First-principles data

In4GaAs2Sb3 (#160), (001)-plane biaxial strain: +2%; DFT (PBE); strain component in the direction normal to (001): -1.154 %
Nb2Cr2CN (#99), (001)-plane biaxial strain: -0.75%; r2SCAN meta-GGA; strain component in the direction normal to (001): 0.471 %
beta-SrSi2 (I41/amd), -0.75% biaxial strain in the (001) plane; DFT (PBEsol); strain component in the direction normal to (001): 0.268 %
SrCaHf2O6 (#121), (001)-plane biaxial strain: -2.4%; r2SCAN meta-GGA; strain component in the direction normal to (001): 1.248 %
Ta3W2Pt5 (#123), (001)-plane biaxial strain: -2.25%; DFT (PBEsol); strain component in the direction normal to (001): 2.079 %
MoGeSi (#107), (001)-plane biaxial strain: +3%; DFT (PBEsol); strain component in the direction normal to (001): -1.121 %
TiNbN2 (#123), (001)-plane biaxial strain: +1.5%; DFT (PBE); strain component in the direction normal to (001): -0.547 %
Fe3Co3Zn2C2 (#99), (001)-plane biaxial strain: +1%; DFT (PBEsol); strain component in the direction normal to (001): -0.483 %
NaCuO (#139), (001)-plane biaxial strain: -2.4%; DFT (PBE) (remark: doubtful); strain component in the direction normal to (001): 1.448 %
ordered Sn0.5Ge0.25Si0.25 (#115), (001)-plane biaxial strain: -0.5%; DFT (PBEsol); strain component in the direction normal to (001): 0.469 %
rutile-type ZrO2 (P42/mnm), -2.25% biaxial strain in the (001) plane; DFT (PBEsol); strain component in the direction normal to (001): 1.592 %
tetragonal WSi2 (I4/mmm), -3.6% biaxial strain in the (001) plane; DFT (PBEsol); strain component in the direction normal to (001): 1.552 %